Calculated properties

Task: estimate the r2SCAN+SOC result for Vac_P^0 (site 1 of 2) in Y8P3S4 (C2/m) (simulation box of 30 atoms).
Answer: DOS near EF (about ±0.4 eV) 0.405 states/eV per atom

Task: estimate the HSE12s result for Sn_Se^0 (site 4 of 6) in a sheet of TiSnSSe3 (simulation box of 36 atoms).
Answer: DOS near EF (about ±0.4 eV) 0.195 states/eV per atom